First-principles data

Crystal, Space group, Theory, Remark, Alloy formation enthalpy from the I41/amd parent compounds YGe2 and ScGe2 [meV per atom]
Sc3YGe8, "C222, no. 21", MACE-MPA-0 (machine-learned potential), doubtful: the cell and its end members may not have kept one structure, 14.14